DFT results

CH4 adsorbed on Si(100)-(2×1), with one OH and one H on each dimer, and every OH on the same side of the row (coverage 0.85 per nm², intact) was studied in r²SCAN+rVV10, where its shortest non-bonded adsorbate C to surface H distance equals 2.45 Å and its largest change in C-H bond length on adsorption equals 0.002 Å.

C2H4 adsorbed on α-cristobalite SiO2(101) with 4.9 single silanols per nm² (coverage 0.61 per nm², intact) was studied in r²SCAN+rVV10, where its shortest non-bonded adsorbate C to surface H distance equals 2.38 Å, its maximum change in C–C bond length upon adsorption equals 0.004 Å and its largest change in C-H bond length on adsorption equals 0.002 Å.

iPrCpH adsorbed on hydroxylated α-Al2O3(0001), with 15.3 bridging OH per nm² (coverage 0.73 per nm², intact) was studied in r²SCAN+rVV10, where its shortest non-bonded adsorbate C to surface H distance equals 2.28 Å.